DFT results

zinc telluride in F-43m, no. 216, Zn-site Ca at the (111) ISF, net charge 0 e by r2SCAN → Bader charge of Ca (on the site nearest the fault plane) 1.45 e, distance from Ca to its nearest atom (on the site nearest the fault plane) 2.962 Å, Bader charge of Ca (far from the fault) 1.45 e, distance from Ca to its nearest atom (far from the fault) 2.957 Å, relaxation volume (far from the fault) 27.1 Å³
otherwise hydrogen-terminated Si(110) surface, reaction SiH2CH3* → SiH* + CH4(g) (elimination from an adsorbed fragment; the group's CH3 leaves with one of its own H atoms) at two bonded surface atoms (Ge-SiH2CH3 and Ge-H), 1.25 nm² slab cell by r²SCAN+rVV10 → zero-point correction to the activation barrier (from the start of the path) -0.07 eV, zero-point correction to the reaction energy (to the separated products) -0.03 eV
gas-phase bond fission of SnOBr yielding SnO + Br by CCSD(T)//ωB97X-D3(BJ) (remark: not checked against measurements) → bond dissociation energy at 0 K 1.13 eV
the reaction SiHCH3* → CH3* + SiH* on Si-terminated MnP-type RhSi(011) (axes b < a < c) by optB88-vdW//rev-vdW-DF2 (remark: the same calculation in rev-vdW-DF2 missed its lab check) → activation barrier from the adsorbed reactant 0.94 eV
the reaction CH3CH(CH2)NC(CH3)NC(CH2)CH3* → CH3C(CH2)NC(CH3)N* + CH3CHCH2* on Cu(111) by rev-vdW-DF2 (remark: this method missed its lab check) → activation barrier from the adsorbed reactant 1.22 eV
gas-phase reaction MoCpMe(CO)3 → MoCp(CO)3 + Me by ωB97M-V//PBE0-D3(BJ) → bond dissociation enthalpy at 298 K 193.4 kJ/mol, Gibbs energy of reaction at 298 K and 1 bar 143 kJ/mol, Gibbs energy of reaction at 500 K and 1 bar 108 kJ/mol, Gibbs energy of reaction at 700 K and 1 bar 74 kJ/mol
interstitial C at the coincidence interface of tetragonal MoSi2(110) with Ti(0001), one solute atom per 0.71 nm², matched at 4:9 surface cells, rotated by 0.1°, Ti strained by 2.8% and 2.5% by RPBE (remark: the same calculation in r2SCAN missed its lab check; an idealized interface, with no sites tried inside the Ti; the conductor would break within itself first) → Rice-Wang change in the work of separation per solute atom (negative if embrittling) (solute on the Ti fracture surface) 0.01 eV
Al(CH3CH(CH2)CH3)F adspecies on (110)-oriented NiAl ending in a mixed Al/Ni layer by optB88-vdW//rev-vdW-DF2 (remark: the same calculation in rev-vdW-DF2 missed its lab check) → formation energy (against Al(s), CH4(g), HF(g) and H2(g)) -0.53 eV
4H-silicon carbide, substitutional W on the Si site, 4H polytype, charge 0, spin 1, on the quasi-cubic site of Si, about C3v symmetry, nucleus: Si with 4 C at 1.87 to 1.89 Å, 3.13 Å from the atom with the most spin, mean of 6 alike by DD-PBE0 on HSE06 geometries (remark: the isotropic part lacks core polarization) → isotropic ²⁹Si hyperfine coupling a -29.2 MHz, axial ²⁹Si hyperfine coupling b (A∥ = a + 2b) -1.63 MHz
gas-phase protolysis Ru(C2H5)Cp(CO)2 + HCOOH → Ru(HCOO)Cp(CO)2 + C2H6 by PBE0-D3(BJ) on a saddle from the learned potential OrbMol-v2 (remark: not checked against measurements; DFT didn't confirm this saddle) → transition-state electronic energy relative to the separated reactants (singlet path, step 2 of 2) 114.5 kJ/mol
germanium in Fd-3m, no. 227, relaxed [100] tensile loading at a fixed hydrostatic pressure of −2 GPa, stress and strain measured from equilibrium at that pressure by r2SCAN → true tensile stress (at 30% tensile strain) 16.1 GPa, true tensile stress (at 32.5% tensile strain) 15.6 GPa
AlH(N(CH3)2)* → Al(N(CH3)2)* + H* on Mo(110) by harmonic transition-state theory on rev-vdW-DF2 (remark: this method missed its lab check on barriers) → log10 of the backward rate constant in s⁻¹ (300 °C, per site at unit coverages) 10.7
[Cr(OH)3(H2O)3] (solvent: water), octahedral, S = 3/2 by B3LYP-D4/C-PCM with no outer waters → bond length from Cr to hydroxide 1.907 Å, shortest bond length from Cr to water 2.141 Å, longest bond length from Cr to water 2.147 Å
gaseous BH(PH3), name: hydrido(phosphine)boron by ωB97M-V//ωB97X-D3(BJ) (remark: not checked against measurements) → vertical ionization energy 7.27 eV, adiabatic ionization energy 6.99 eV, vertical electron affinity 0.06 eV, adiabatic electron affinity 0.40 eV, anion vertical detachment energy 0.64 eV
rhodium metal in Fm-3m, no. 225, densely packed, square-faceted A step on the (111) facet, no reconstruction, monolayer-high, from the (557) vicinal surface with 13.1 Å wide terraces by r²SCAN+rVV10 on rescaled PBEsol geometries (remark: this method missed its lab check; run without spin, though a magnetic state lies lower) → step formation energy per period 564 meV, step formation energy per length 210.3 meV/Å
amorphous HfO2 film surface with an areal OH density of 6.7/nm², reaction O-H* + HfI4 → O-HfI3* + HI at a full inhibitor layer of (dimethylamino)trimethylsilane (bound by SiMe3(NMe2) + H* → SiC3H9* + C2H7N; 2.5 per nm²), lateral cell area: 1.19 nm² by HSE06-D3(BJ)//r²SCAN+rVV10 (remark: not checked against measurements; one patch of a glass that a learned potential made) → transition-state energy (relative to the separated reactants) -0.13 eV, activation barrier (from the adsorbed state) 1.44 eV, shift of the transition-state energy by the inhibitor (inhibited less uninhibited surface, each at its best site) 2.48 eV, reaction energy (from the separated reactants to the adsorbed products) -1.50 eV, reaction energy (from the separated reactants to the separated products) -1.06 eV